First-principles data

When a neutral missing tungsten atom (V<sub>W</sub>) (6-fold site) in copper gallium tungsten oxide CuGaW<sub>2</sub>O<sub>8</sub> [P2] (24-atom cell) is calculated with PBEsol0 (remark: doubtful), the calculated maximum bandgap in the neighbourhood of the Fermi energy is 1.894 eV.
We ran DFT-HSE06 on B20 OsSi and found that its calculated maximum bandgap in the neighbourhood of the Fermi energy is 1.163 eV and its calculated ε(lowest unoccupied) − ε(highest occupied) is 1.163 eV. In the lab, it shows a band gap of 0.34 eV (cubic FeSi type, 300 K).